First-principles data

| Formula | Case | Functional | Remark | d_Cl–Si of the adsorbed species [Å] | d_Si–H of the adsorbed species [Å] |
|---|---|---|---|---|---|
| SiH₂Cl₂ on Si-terminated C54 TiSi₂(111) with 15.4 preadsorbed F atoms per nm² | supercell area of 1.36 nm² | rev-vdW-DF2 | the surface itself rearranges; the layer rearranges into a lower form than its reference; may include a further rebuilding of the surface | 2.06 | 1.48 |